{"compound": "Ge2SeTe", "space_group": "P4/mmm", "method": "r2SCAN", "formation energy from the elements [eV per atom]": -0.03}
{"compound": "Hg2PI", "space_group": "P3m1", "method": "PBE+D3(BJ)", "formation energy from the elements [eV per atom]": -0.09}
{"compound": "NiCo7", "space_group": "Pmm2", "method": "r2SCAN", "formation energy from the elements [eV per atom]": -0.01}
{"compound": "Ga7As3PSb3", "space_group": "P1", "method": "PET-OMat-S+D3(BJ) (machine-learned potential)", "formation energy from the elements [eV per atom]": -0.20}
{"compound": "Au4Ge3Si3", "space_group": "P-6m2", "method": "rSCAN", "remark": "doubtful: it includes the strain energy of another functional's geometry", "formation energy from the elements [eV per atom]": 0.27}
{"compound": "Sc3FeC4", "space_group": "Immm", "method": "PBEsol", "remark": "doubtful: it includes the strain energy of another functional's geometry", "formation energy from the elements [eV per atom]": -0.52}
{"compound": "Al5Co", "space_group": "P4/mmm", "method": "MACE-MPA-0 (machine-learned potential)", "formation energy from the elements [eV per atom]": -0.19}
{"compound": "Sn4Mn3BaO12", "space_group": "Im-3", "method": "PBE+U", "formation energy from the elements [eV per atom]": -2.17}
{"compound": "Pt2TiSe6", "space_group": "P-3m1", "method": "PBE+D3(BJ)", "formation energy from the elements [eV per atom]": -0.61}
{"compound": "GeSnO4", "space_group": "Pmn2_1", "method": "WC", "remark": "doubtful: it includes the strain energy of another functional's geometry", "formation energy from the elements [eV per atom]": -1.70}
{"compound": "NiPdCo2", "space_group": "P2_1/m", "method": "r2SCAN", "remark": "doubtful: it includes the strain energy of another functional's geometry", "formation energy from the elements [eV per atom]": 0.06}
{"compound": "AgYOS", "space_group": "R3m", "method": "SevenNet-0 (machine-learned potential)", "formation energy from the elements [eV per atom]": -1.72}
{"compound": "TiGeO4", "space_group": "Cmmm", "method": "r2SCAN", "formation energy from the elements [eV per atom]": -2.60}
{"compound": "GaScGeO", "space_group": "R-3m", "method": "r2SCAN", "formation energy from the elements [eV per atom]": -1.41}
{"compound": "GeZrO3", "space_group": "Amm2", "method": "r2SCAN", "formation energy from the elements [eV per atom]": -2.53}
{"compound": "RuTaSe4", "space_group": "P2_1/c", "method": "MACE-MPA-0 (machine-learned potential)", "formation energy from the elements [eV per atom]": -0.35}
{"compound": "Al4TeSeS2", "space_group": "P3m1", "method": "optB88-vdW", "formation energy from the elements [eV per atom]": -0.88}
{"compound": "IrRuCo2", "space_group": "P4/mmm", "method": "PET-OMat-S (machine-learned potential)", "formation energy from the elements [eV per atom]": 0.09}
{"compound": "CoLa2O4", "space_group": "I4/mmm", "method": "r2SCAN+rVV10", "remark": "doubtful: it includes the strain energy of another functional's geometry", "formation energy from the elements [eV per atom]": -3.04}
{"compound": "AgSrSeCl", "space_group": "P4/nmm", "method": "PET-MAD-S 1.6 (machine-learned potential)", "formation energy from the elements [eV per atom]": -1.65}
{"compound": "MnP-type CoP", "method": "PBEsol", "formation energy from the elements [eV per atom]": -0.72, "experiment": "formation enthalpy -30 kcal/mol (orthorhombic, 298 K)"}
{"compound": "Ni2PtMn", "space_group": "Cmmm", "method": "LAK", "remark": "not the ground state; doubtful: it includes the strain energy of another functional's geometry", "formation energy from the elements [eV per atom]": -0.25}
{"compound": "Zr2HfCN2", "space_group": "C2/c", "method": "PBE", "formation energy from the elements [eV per atom]": -1.54}
{"compound": "CrI3", "system": "ultrathin sheet", "method": "LDA", "formation energy from the elements [eV per atom]": -0.74}
{"compound": "Ag2BaS2", "space_group": "P-3m1", "method": "r2SCAN", "formation energy from the elements [eV per atom]": -1.03}
{"compound": "Ga4ZnCdO8", "space_group": "F-43m", "method": "RPBE", "formation energy from the elements [eV per atom]": -1.59}
{"compound": "Pd2AgSn2", "space_group": "P3m1", "method": "PBEsol", "formation energy from the elements [eV per atom]": -0.40}
{"compound": "Ti2HfBa3O9", "space_group": "Amm2", "method": "r2SCAN", "formation energy from the elements [eV per atom]": -3.54}
{"compound": "W2NbTaSe8", "space_group": "Pmm2", "method": "SCAN", "remark": "doubtful: it includes the strain energy of another functional's geometry", "formation energy from the elements [eV per atom]": -0.68}
{"compound": "Ta2LiKO6", "space_group": "R3", "method": "PBE", "remark": "doubtful: it includes the strain energy of another functional's geometry", "formation energy from the elements [eV per atom]": -2.61}
{"compound": "LiAlF4", "space_group": "P-43m", "method": "PET-MAD-S 1.6 (machine-learned potential)", "formation energy from the elements [eV per atom]": -3.53}
{"compound": "Li4Ag3KS4", "space_group": "P-43m", "method": "PBEsol", "formation energy from the elements [eV per atom]": -0.81}